Computed values

Mn3FeNi12 [Cmmm], neutral Ni vacancy (site 3 of 5), 32-atom cell, from the pure elements by r2SCAN+rVV10 → formation energy 2.19 eV
Mn6N [C2/m, no. 12], neutral N vacancy (VN), Mn-rich limit, 28-atom supercell by r2SCAN meta-GGA (remark: doubtful: the cells may be in different spin or electronic states, so their differences needn't come from the stated change) → formation energy 2.88 eV